DFT results

Br$_4$Li$_2$Mn [Cmmm, no. 65]
functional: HSE06 hybrid DFT
calculated E$_{gap}$: 4.52 eV

D022 Ni$_3$V
functional: r2SCAN meta-GGA
average net Bader charge per V atom: 1.16 e
average net Bader charge per Ni atom: -0.39 e

LaCo4Zn8 [I4/mmm]
functional: r2SCAN meta-GGA
heat of formation: -0.15 eV/atom

MgRuGe [P4/nmm]
functional: r2SCAN meta-GGA
elastic constant C$_{11}$: 183 GPa
elastic constant C$_{12}$: 49.4 GPa
elastic constant C$_{13}$: 77.2 GPa
elastic constant C$_{33}$: 175 GPa
elastic constant C$_{44}$: 44.1 GPa
elastic constant C$_{66}$: 74.1 GPa

KAgMnI4 [I-4]
functional: r²SCAN+U+rVV10
iodine 5p occupation number per atom: 5.6
VBM-referenced center of mass of the occupied I 5p partial DOS: -1.78 eV

B$_{15}$CaK$_7$O$_{30}$Y$_2$ [R32, no. 155]
functional: r2SCAN meta-GGA
K/μ: 2.18
speed of sound (longitudinal): 5.25 km/s
transverse elastic wave velocity v$_t$: 2.80 km/s
mean sound speed: 3.13 km/s
T$_D$: 388 K
lower limit of lattice thermal conductivity: 1.0 W m⁻¹ K⁻¹

Ca$_3$Cl$_{12}$CsCu$_4$ [R32, no. 155]
functional: r²SCAN+U+rVV10
Ca 3d PDOS at E$_F$ (states/eV/Ca atom): 0.055
Cu 3d PDOS at E$_F$ (states/eV/Cu atom): 2.17
Cl 3p PDOS at E$_F$ (states/eV/Cl atom): 0.33

In$_2$MoO$_8$Sb [Cmmm, no. 65]
functional: r²SCAN+U
m*$_{DOS}$ (electrons): 3.1 m0
effective density of states at the conduction band edge at 300 K: 1.4e+20 cm⁻³
spacing of the two lowest conduction bands in the spin channel of the CBM: 0.27 eV
hole effective mass m$_h$*: 1.7 m0
m*$_{DOS}$,h: 2.8 m0
N$_V$ (300 K): 1.2e+20 cm⁻³

AtI [Cmcm, no. 63]
functional: HSE06 hybrid DFT
calculated E$_g$ (direct): 2.08 eV
calculated band-gap energy (incl. SOC): 1.39 eV
calculated lowest direct energy gap with spin–orbit effects: 1.94 eV

AuBS$_2$ [C2/c, no. 15]
functional: r²SCAN+rVV10
mean Au Bader volume: 27.5 Å^3
mean B Bader volume: 3.8 Å^3
mean S Bader volume: 25.4 Å^3

FeCr2Ti3(PO4)6 [P1]
functional: r²SCAN+U
elastic constant C$_{11}$: 188 GPa
elastic constant C$_{12}$: 106 GPa
elastic constant C$_{13}$: 86.0 GPa
elastic constant C$_{22}$: 195 GPa
elastic constant C$_{23}$: 89.3 GPa
elastic constant C$_{33}$: 184 GPa

AgGa$_2$NaO$_4$ [I$\bar{4}$, no. 82]
functional: r2SCAN meta-GGA
calculated E$_{gap}$: 1.29 eV